Simulation summary

We ran DFT (r2SCAN) on an In atom (bonded to 5 O; 3.30 Å from the defect) at interstitial H (charge -1; as H on metal; nearest metals In at 1.8 Å, In at 2.0 Å, Ga at 3.0 Å, Ga at 3.0 Å and In at 3.1 Å) in non-crystalline InGaZnO₄ (remark: not checked against measurements; a learned potential made the glass; usually not the lowest form at this charge; includes a lasting rearrangement of the glass; without the cell's charged background, about 0.2 eV higher per unit of positive charge; with the core hole its sign may differ) and found that its initial-state ΔBE(In 1s) vs. the In mean in the defect-free film is -0.27 eV and its In 1s BE shift (initial state only, same atom, defective minus pristine) is -0.03 eV.